Simulation summary

* Bi3Re2O9 in C2/m, #12: r2SCAN meta-GGA minimal coincident interface area with cubic LaAlO3(001) within 2% mismatch 244 Å², ε_misfit (best simple match, cubic LaAlO3(001)) 2.6 %